Calculated properties

HSE06 gives substitutional N at the O site in amorphous InGaZnO<sub>4</sub> (host O site with Ga/In/Zn/Zn neighbours originally at 1.86/2.17/2.18/2.19 Å) (remark: a learned potential made the glass; not checked against measurements, and a related check on crystals missed; the RPA puts such levels lower in energy; one site in one model) a (−/+) level's depth below the conduction band minimum of 0.54 eV.